Calculations on an Ar_i center in zinc telluride (ZnTe) with DD-RSH-CAM yield a nearest-neighbour Ar–Zn distance, charge state 0 of 2.75 Å.